DD-r2SCAN gives F on O's site next to a vacancy of Ga in beta-Ga2O3 (C2/m) (on the Ga site with 4 O neighbours at a mean 1.84 Å and the O site with 3 Ga neighbours at a mean 1.91 Å, net spin 2 μB at charge 0 and 1 μB at charge -1) (remark: such values missed their lab check) a luminescence band width at 0 K for capture of an electron by the defect with charge 0 of 0.70 eV.

r2SCAN+rVV10 predicts that the reaction O-MoCl4* + H2O2 → O-MoCl3(OOH)* + HCl (co-reactant's ligand exchange; following O-H* + MoCl5 → O-MoCl4* + HCl; the grafted Mo is bonded to one O of the surface) on α-cristobalite SiO₂(101) surface with a single-silanol density of 4.9 nm⁻² (1.63 nm² surface cell) (remark: the saddle may be that of another motion) has a lower limit of the transition-state imaginary frequency of 260 cm⁻¹.

PBEsol on HSE06 geometries gives the Cd_Ga–Ca_Ga center in wurtzite gallium nitride (P6₃mc) (charge +1, spin 3/2, about C1 symmetry, nucleus: N with 2 Ga at 1.91 Å, 1 Cd at 2.16 Å and 1 Ca at 2.25 Å, 3.83 Å from the atom with the most spin) (remark: a state with opposed spins is lower; the ground state is unsure) an isotropic hyperfine parameter A_iso of ¹⁴N of 4.46 MHz, a nitrogen-14 anisotropic hyperfine parameter (A∥ − a)/2 of 5.90 MHz, a CQ(¹⁴N) of 1.90 MHz and a net unpaired spin inside the atomic Voronoi polyhedron of 0.503 electrons.

DFT (r2SCAN) predicts that an In atom (bonded to 5 O; 2.94 Å from the defect) at interstitial H (charge -1; as a hydroxyl; nearest metals Zn at 2.5 Å, In at 2.7 Å, In at 2.9 Å, In at 2.9 Å and In at 3.1 Å) in amorphous oxide of In and Zn in the atomic ratio 5:1 (remark: such values missed their lab check, which had only other elements; a learned potential made the glass; it may ionize in a larger cell; metals trap two of the electrons, and in HSE06 such forms are almost never as stable as charge +1; includes a lasting rearrangement of the glass) has a nuclear quadrupole interaction constant C_Q(¹¹⁵In) of -215 MHz and a quadrupolar asymmetry of 0.09.

rev-vdW-DF2 predicts that the band of the bend of IrH bonded to 9 Ir and Si (the higher in wavenumber of 2 such; one mode per cell) at the reacting site before the step SiH2Cl* → SiH2* + Cl* (earlier: SiH2Cl2 dissociates at its bond to Cl) on uncovered (111) face of iridium (cell area 1.0 nm²) (remark: such values missed their lab check in r2SCAN+rVV10; one H had left the Si atom beforehand, which the equation doesn't show) has a harmonic vibrational wavenumber ν̃ of 409 cm⁻¹.

r2SCAN-D4//ωB97X-D3(BJ) predicts that the gas-phase ligand-exchange reaction SiHF₃ + BH₃ → SiH₂F₂ + BH₂F (remark: not checked against measurements) has an enthalpy of activation at 298 K (singlet pathway, from separated reactants) of 44.4 kJ/mol.

r2SCAN ΔSCF on r2SCAN+rVV10 geometries predicts that a Cl atom (in Cl4Nb; bonded to Nb, and to Rh of the surface; one of 3 alike) of reacted NbCl5 (split into Cl4Nb (on Rh) and Cl (on Rh)) on uncovered (111) face of rhodium (1.01 nm⁻² coverage) (remark: not checked against measurements; other products may be lower) has a ΔEB(Cl 2p3/2) + Φ(adsorbate-free surface), relative to the average over 5 Cl bonded to Nb in gaseous NbCl₅ of -2.22 eV, an initial-state part of the Cl 2p3/2 shift (relative to Cl bonded to Nb in gaseous NbCl5, a mean over 5 such atoms, after adding the adsorbate-free surface's work function) of 0.17 eV and a final-state (screening) part of the Cl 2p3/2 shift (relative to Cl bonded to Nb in gaseous NbCl5, a mean over 5 such atoms, after adding the adsorbate-free surface's work function) of -2.39 eV.

PBEsol on HSE06 geometries gives the point defect Fe_Si in zinc-blende SiGe (an ordered alloy, charge -1, spin 5/2, about Td symmetry, nucleus: Ge with 3 Si at 2.39 Å and 1 Fe at 2.43 Å, 2.43 Å from the atom with the most spin, mean of 4 alike) (remark: the ground state is unsure) a net unpaired spin inside the atomic Voronoi polyhedron of 0.119 electrons.

optB86b-vdW on r2SCAN geometries gives migration of the silicon vacancy in titanium monosilicide (Pnma) (self-diffusion, cell setting with b < c < a) (remark: not checked against measurements; activation energies built on it missed their lab check) a barrier to long-range 3D migration of 2.70 eV.

hybrid DFT (HSE06) gives the Y_Hf–Si_Hf center in monoclinic hafnium oxide (P2₁/c) (charge 0, spin 1/2, about C1 symmetry, nucleus: O with 3 Hf at 2.12 to 2.16 Å and 1 O at 2.13 Å, with the most spin) (remark: a lower, rearranged state exists) a p-orbital spin population in the atom's PAW sphere of 0.430 electrons.

hybrid DFT (HSE06) gives interstitial O near the a-HfO₂/a-In₃GaZn₂O₈ interface (host a-In₃GaZn₂O₈, depth from interface 2: 5.4 Å, bonded neighbors: 2 O at q = +2, 2 In and 1 Zn at q = -2) (remark: one site in one model; includes a wider rearrangement of the stack; the defect moves or rebonds away from this site; not converged with the cell's size; its depth differs with its charge; this method missed its lab check) a disproportionation energy U_eff for 2 D^q → D^(q+1) + D^(q−1), q = 0 of 1.03 eV and a disproportionation energy U_eff for 2 D^q → D^(q+1) + D^(q−1), q = -1 of -0.72 eV.

ωB97X-D3(BJ) predicts that the exit-channel complex of the gas-phase HfHF₃ + SiH₄ → HfH₂F₂ + SiH₃F ligand exchange (calculated as a singlet) has a distance between the Hf and F atoms whose bond is broken in the reaction of 2.34 angstrom, a Hf-F Mayer bond order (bond broken by the reaction) of 0.21, a distance between the Si and H atoms whose bond is broken in the reaction of 2.67 angstrom, a Si-H Mayer bond order (bond broken by the reaction) of 0.05, a Hf-H internuclear distance for the bond formed in going from reactants to products of 1.88 angstrom and a Mayer bond index of the Hf-H bond that the reaction creates of 0.90.